First-principles data

* HgO (F$\bar{4}$3m, #216): r2SCAN-L (remark: doubtful: it includes the strain energy of another functional's geometry) total energy with respect to the Pnma structure 130.4 meV/atom
* CSe$_2$ (P4$_2$/mnm, #136): B3LYP (remark: doubtful: it includes the strain energy of another functional's geometry) total energy with respect to the Pnma structure 2.93 meV/atom
* cubic CsPbBr$_3$: SevenNet-0 (machine-learned potential) total energy with respect to the Pnma structure 20.97 meV/atom
* WP (P6$_3$/mmc, #194): RPA@r2SCAN total energy with respect to the Pnma structure 743.6 meV/atom
* 1T-HfSe2 (P-3m1): DFT-LDA total energy with respect to the Pnma structure -167.2 meV/atom
* FeAl (R$\bar{3}$m, #166): MEAM (force field) (remark: not the ground state) total energy with respect to the Pnma structure 84.09 meV/atom
* VS (F$\bar{4}$3m, #216): SevenNet-0 (machine-learned potential) total energy with respect to the Pnma structure 393.9 meV/atom
* CO$_2$ phase III: RPA@r2SCAN total energy with respect to the Pnma structure 3.73 meV/atom